{"compound": "K2PtCl6-type Rb2PbCl6", "system": "keeping the Rb2PoCl6 lattice", "method": "GGA-PBEsol", "birefringence (extraordinary less ordinary index)": 0.000, "lowest optical phonon at the zone centre (negative if imaginary) [cm⁻¹]": -25.45}
{"compound": "monoclinic Ag2CdGeSe2Te2", "space_group": "No. 5", "system": "+0.5% uniaxial deformation along [010]", "method": "BLYP", "volume [Å³ per atom]": 32.5}
{"compound": "MgAgInGa", "space_group": "Cm", "method": "OFR2", "formation energy [eV per atom]": -0.08}
{"compound": "triclinic Ta8MnMo", "space_group": "No. 2", "method": "HSE", "bulk modulus [GPa]": 215}
{"compound": "cubic Cs2PtF6", "space_group": "No. 225", "method": "GGA-PBEsol", "formation energy [eV per atom]": -2.19}
{"compound": "orthorhombic BeCd3Se2Te2", "space_group": "No. 35", "method": "GGA-PBEsol", "theoretical smallest direct gap [eV]": 0.912}
{"compound": "Na3AsS4", "space_group": "Pmn21", "method": "PET-MAD-S 1.6 (machine-learned potential)", "formation energy [eV per atom]": -0.90}
{"compound": "Ta4W", "space_group": "R-3m", "method": "EAM (force field)", "lowest optical phonon at the zone centre (negative if imaginary) [cm⁻¹]": 113.2}